Simulation summary

When ClF3/Ir(111), clean surface (coverage 0.98 per nm², reacted: split into Cl (on Ir) and 3 × F (on Ir), 3 Cl-F bonds opened) is calculated with r²SCAN+rVV10, the shortest Cl(adsorbate)-Ir(surface) bond length is 2.45 angstrom and the shortest F(adsorbate)-Ir(surface) bond length is 1.94 angstrom.